Computed values

LAK + Landauer transport gives H solute at the Σ = 7 (111) twist boundary in face-centred cubic Cu (interstitial segregant, 0.86 atoms/nm² of boundary) (remark: the same calculation in r2SCAN missed its lab check on pure metals' clean boundaries; the solute changed the boundary's structure; may not be converged) an excess specific resistance relative to the clean boundary of 0.005 fΩ m², a RA of 0.110 fΩ m², a mean electron reflectivity of 10.9 % and a Landauer–Büttiker conductance per unit area of 0.9939 ×10¹⁵ S/m². LAK + Landauer transport gives the Mg-doped Σ13 (510)[001] symmetric tilt GB in fcc Al (taking the place of aluminum atoms, 2.46 solute atoms per square nanometre) (remark: the same calculation in r2SCAN missed its lab check on pure metals' clean boundaries; may not be converged) an excess specific resistance relative to the clean boundary of 0.025 fΩ m², a RA of 0.330 fΩ m², a mean electron reflectivity of 32.1 % and a Landauer–Büttiker conductance per unit area of 0.9714 ×10¹⁵ S/m². r²SCAN + Landauer transport gives the Co-doped Σ3 (112)[1-10] symmetric tilt grain boundary of fcc Rh (taking the place of rhodium atoms, 5.65 solute atoms per square nanometre) (remark: this method missed its lab check on pure metals' clean boundaries; the functionals differ widely on the added resistance; what a magnetic solute adds depends strongly on the functional; may not be converged) an excess specific resistance relative to the clean boundary of 0.113 fΩ m², a RA of 0.481 fΩ m², a mean electron reflectivity of 52.7 % and a Landauer–Büttiker conductance per unit area of 1.096 ×10¹⁵ S/m². LAK + Landauer transport predicts that H at the Σ9 (221)[1-10] symmetric tilt grain boundary in fcc Ir (interstitial, 1.13 solute atoms per nm²) (remark: the same calculation in r2SCAN missed its lab check on pure metals' clean boundaries; may not be converged) has an excess specific resistance relative to the clean boundary of 0.014 fΩ m², a RA of 0.688 fΩ m², a mean electron reflectivity of 57.0 % and a Landauer–Büttiker conductance per unit area of 0.8277 ×10¹⁵ S/m². PBEsol + Landauer transport gives the Σ9 (221) symmetric tilt grain boundary about the [1-10] axis in CsCl-type NiAl with Ti in place of Ni (1.35 at/nm² of solute) (remark: the same calculation in r2SCAN missed its lab check on pure metals' clean boundaries; a lower structure may exist; may not be converged) an excess specific resistance relative to the clean boundary of 0.030 fΩ m², a RA of 1.09 fΩ m², a mean electron reflectivity of 53.7 % and a Landauer–Büttiker conductance per unit area of 0.4926 ×10¹⁵ S/m². PBEsol + Landauer transport predicts that Mo_Cu substitutional defect at the θ-CuAl2 (211) twin interface (2.71 at/nm² of solute) (remark: the same calculation in r2SCAN missed its lab check on pure metals' clean boundaries; may include another fault beside the boundary; may not be converged) has an excess specific resistance relative to the clean boundary of 0.251 fΩ m², a RA of 1.12 fΩ m², a mean electron reflectivity of 52.4 % and a Landauer–Büttiker conductance per unit area of 0.4691 ×10¹⁵ S/m². PBEsol + Landauer transport gives substitutional Ni on Al sites at the Σ3 (111)[1-10] STGB in CsCl-structured RuAl (1.62 at/nm² of solute) (remark: the same calculation in r2SCAN missed its lab check on pure metals' clean boundaries; may not be converged; its magnetic state is unsure) an excess specific resistance relative to the clean boundary of 0.26 fΩ m², a RA of 1.76 fΩ m², a mean electron reflectivity of 70.9 % and a Landauer–Büttiker conductance per unit area of 0.4033 ×10¹⁵ S/m². PBEsol + Landauer transport predicts that W on the Si site at the Σ9 (221)[1-10] symmetric tilt GB in CaF₂-type CoSi2 (0.79 at/nm² of solute) (remark: the same calculation in r2SCAN missed its lab check on pure metals' clean boundaries; may not be converged) has an excess specific resistance relative to the clean boundary of 0.58 fΩ m², a RA of 2.47 fΩ m², a mean electron reflectivity of 66.9 % and a Landauer–Büttiker conductance per unit area of 0.2708 ×10¹⁵ S/m². PBEsol + Landauer transport gives Mg at the Σ3 (112)[1-10] symmetric tilt grain boundary (coherent twin) in bcc W (substituting for W, 8.13 solute atoms per nm²) (remark: the same calculation in r2SCAN missed its lab check on pure metals' clean boundaries; the functionals differ widely on the added resistance; may not be converged) an excess specific resistance relative to the clean boundary of 0.533 fΩ m², a RA of 1.50 fΩ m², a mean electron reflectivity of 58.0 % and a Landauer–Büttiker conductance per unit area of 0.3872 ×10¹⁵ S/m². PBEsol + Landauer transport predicts that Cu substituting for Sc at the Σ3 (112)[1-10] symmetric tilt grain boundary of L1₂ Al3Sc (1.22 at/nm² of solute) (remark: the same calculation in r2SCAN missed its lab check on pure metals' clean boundaries; the solute changed the boundary's structure; may not be converged) has an excess specific resistance relative to the clean boundary of -0.040 fΩ m², a RA of 1.70 fΩ m², a mean electron reflectivity of 48.9 % and a Landauer–Büttiker conductance per unit area of 0.2884 ×10¹⁵ S/m². r²SCAN + Landauer transport predicts that the MnP-type NiSi (011) twin boundary with W in place of Ni (3.01 at/nm² of solute) (remark: this method missed its lab check on pure metals' clean boundaries; may not be converged) has an excess specific resistance relative to the clean boundary of 0.43 fΩ m², a RA of 2.26 fΩ m², a mean electron reflectivity of 56.1 % and a Landauer–Büttiker conductance per unit area of 0.2476 ×10¹⁵ S/m².